{"compound": "LaScTa2O8", "space_group": "P1", "system": "P substituting for O (site 3 of 8), 1 in 16", "method": "DFT (PBE)", "theoretical widest gap near the Fermi level [eV]": 1.440, "theoretical gap between filled and empty levels [eV]": 0.584}
{"compound": "W3S5Te", "system": "neutral W vacancy (next to 6 S) in a sheet, 27-atom cell", "method": "revPBE", "remark": "doubtful: the moment doesn't fit the electron count, so bands are partly filled on this k-mesh", "net spin moment of the cell [μB]": 1.778, "largest spin moment on one atom [μB]": 0.144}
{"compound": "Ba2ClP(11-20) surface", "space_group": "No. 166", "system": "6.9-Å-thick slab", "method": "HSE06@PBE", "theoretical smallest direct gap [eV]": 1.268}
{"compound": "zinc-blende GaP", "space_group": "F-43m", "system": "(110) surface, 7.7 Å film", "method": "DFT (PBE)", "theoretical band gap [eV]": 1.34, "measured": "bulk GaP (zincblende, F-43m): band gap 2.27 eV (300 K, indirect)"}
{"compound": "B4MoNb", "space_group": "No. 191", "system": "W_Nb defect, 1/4 substitution", "method": "PET-OMAD-S (machine-learned potential)", "substitution energy [eV]": 1.80}
{"compound": "HgSb4", "space_group": "No. 14", "method": "DFT (PBE)", "lattice constant a [Å]": 6.554, "lattice constant b [Å]": 5.520, "lattice constant c [Å]": 9.654, "density [g/cm³]": 6.621, "mean distance to the nearest neighbour [Å]": 2.840, "β of the conventional cell [°]": 99.03}
{"compound": "As2GaIn2P", "space_group": "No. 44", "system": "neutral In_Ga defect, 30 atoms per supercell", "method": "DFT (PBEsol)", "mean outward shift of the defect site's first shell of neighbours [Å]": 0.146, "largest shift of a host atom [Å]": 0.149}
{"compound": "BaTe", "system": "(110) film, about 10 Å thick, with Pb for the outermost Ba", "method": "DFT (LDA)", "ionization energy [eV]": 5.52}